Calculated properties

compound; system; functional; remark; result
gas-phase reaction BH2OC(CH3)(CHC(CH3)(O)) → BHOC(CH3)(CHC(CH3)(O)) + H; -; r2SCAN-D4//PBE0-D3(BJ); not checked against measurements; reaction enthalpy at 298 K 234.4 kJ/mol
gaseous TaCl3Br2; name: dibromotrichlorotantalum; ωB97X-D3(BJ); -; "Hirshfeld charge on the Ta atom 0.55 e; least positive Hirshfeld charge on one Cl atom -0.16 e; most positive Hirshfeld charge on one Cl atom -0.10 e; Hirshfeld charge on each Br atom -0.07 e"
hydroxylated monoclinic ZrO2(-111) surface (4.5 bridging OH/nm²); "C atom (in C2F3O2; bonded to 2 O and C) of the adsorbed product of the step OH* + CF3COOH → O2CCF3* + H2O, at a coverage of 0.75/nm²"; r2SCAN on r2SCAN+rVV10 geometries; "the product may have lower forms; less sure, as electrons probably drifted into a level that the hole pulls down"; "Bader charge of C (with the core hole, counting its charge) 0.58 e; adsorbate's gain of Bader electrons with the core hole (which overstates the charge transfer) 0.31"
isolated neutral Fe–Kr diatomic system; lowest electronic state found, classical scattering, repulsive part of the potential, Fe projectile on a stationary Kr target, lab-frame energy; scalar-relativistic r2SCAN; not checked against measurements; "nuclear stopping cross section (at 167 eV) 307 eV Å²; nuclear stopping cross section (at 500 eV) 571 eV Å²; nuclear stopping cross section (at 1666 eV) 1030 eV Å²; nuclear stopping cross section (at 4999 eV) 1560 eV Å²"
Nb2GaC MAX phase; at the r2SCAN equilibrium geometry; r2SCAN + Boltzmann transport with a constant mean free path; not checked against measurements; "transverse orbital magnetoresistance Δρ/ρ (averaged over three axes, with field times mean free path at 100 T nm) 1.0 %; transverse orbital magnetoresistance Δρ/ρ (averaged over three axes, with field times mean free path at 1000 T nm) 26 %; longitudinal orbital magnetoresistance Δρ/ρ (averaged over three axes, with field times mean free path at 100 T nm) 0.53 %; longitudinal orbital magnetoresistance Δρ/ρ (averaged over three axes, with field times mean free path at 1000 T nm) 12 %"
Be-doped GaAs (F-43m, 6.9×10²⁰ cm⁻³, 3.12% of Ga sites substituted); without spin-orbit coupling, periodic arrangement of neutral dopant atoms, undoped bulk r2SCAN cell dimensions; HSE06 on r2SCAN geometries; this method missed its lab check; "rise of the absorption edge 0.440 eV; optical effective mass of the holes 0.405 m_e; unscreened plasma energy 1.53 eV"
amorphous In-Ga-Zn-O (In:Ga:Zn = 1:3:2); "O atom (neighbours Ga at 1.88 Å (which has 4 O), Ga at 1.98 Å (4 O), Zn at 2.03 Å (4 O); 2.73 Å from the defect) at interstitial H (charge -1; as H on metal; nearest metals Ga at 1.6 Å, Zn at 2.0 Å, Ga at 2.6 Å, Ga at 2.9 Å and Ga at 3.0 Å)"; LAK on r2SCAN geometries; "such values missed their lab check; a learned potential made the glass; usually not the lowest form at this charge"; "quadrupole coupling C_Q of ¹⁷O 4.87 MHz; field-gradient asymmetry η 0.81"
one Li atom on free-standing pristine monolayer 1H-MoTe2; -; RPBE on r2SCAN+rVV10 geometries; the same calculation in r2SCAN+rVV10 missed its lab check; "binding energy (at its deepest site, against the free atom, positive if bound) 1.02 eV; energy relative to the free atom (at the transition state for passing through) 0.37 eV"